crystal & case & method & remark & Bader charge on Al in the ground state [e] & final-state Bader charge of Al, including the core-hole charge [e] \\
\hline
am-Al$_2$O$_3$ with a surface OH concentration of 7.2 per nm² & surface Al atom (bonded to 5 O; 2.0 Å below the adsorbate-free surface's top heavy atom) beside reacted Ta(NMe2)5 (turned into C10H31N5Ta (with H from the slab, on O)), surface concentration Γ = 0.45 nm⁻² & r²SCAN on r²SCAN+rVV10 geometries & one small patch, and a learned potential made the glass; the surface is metastable, as it has a lower form; other products may be lower & 2.50 & 2.96 \\